{"compound": "single Ru adatom on Cu(100) with 0.25 ML Ni substituted into the top layer", "method": "r²SCAN+rVV10", "remark": "the added element's arrangement is assumed", "nearest-neighbor Cu distance at the saddle point of the minimum-barrier hop [angstrom]": 2.34, "adatom height at the transition state of the easiest hop, relative to the clean surface's outermost atom [angstrom]": 1.78, "Bader partial charge at the lowest-barrier hop's transition state [e]": 0.10, "absolute Hirshfeld spin moment of the adatom at the saddle point of the easiest hop [Bohr magnetons]": 2.66}